First-principles data

Calculations on Sc2V3O8 (space group P-1) with r2SCAN+U yield an average net Bader charge per Sc atom of 2.12 e, an average net Bader charge per V atom of 2.02 e and an average net Bader charge per O atom of -1.29 e.

Calculations on ScMgGa3 (space group Cmcm) with DFT (r2SCAN) yield an electric field gradient (EFG) V_zz at scandium nuclei of -1.40 ×10²¹ V/m², an EFG asymmetry parameter η at the Sc site of 0.84, an absolute value of the nuclear quadrupole coupling constant of scandium of 7.44 MHz, a highest zero-field quadrupole resonance frequency of the Sc nuclei of 1.47 MHz, an electric field gradient (EFG) V_zz at magnesium nuclei of -0.49 ×10²¹ V/m² and an EFG asymmetry parameter η at the Mg site of 0.69.

With DFT (r2SCAN), we obtain for LaTiAsO (space group P4/nmm, #129) a free-carrier plasma energy without interband screening of 2.88 eV, a minimum unscreened plasma energy over polarizations of 0.35 eV, a lowest bulk plasmon energy of 1.13 eV, a width of the transparent window on the high-energy side of the plasmon of 0.00 eV, a percentage of solar radiation absorbed by an opaque slab of 69 % and a light transmittance τ_v of a 10 nm layer of 63 %.

Calculations on Hg3GaAsSCl4 (space group P63mc, #186) with r2SCAN+rVV10 yield a per-atom electron population of the occupied Hg(5d) states of 9.9, a DOS-weighted average of E − E_VBM over occupied Hg 5d states of -5.86 eV, a per-atom electron population of the occupied Ga(4s) states of 0.9, a DOS-weighted average of E − E_VBM over occupied Ga 4s states of -8.97 eV, a per-atom electron population of the occupied Ga(4p) states of 1.6 and a per-atom electron population of the occupied As(4s) states of 1.9.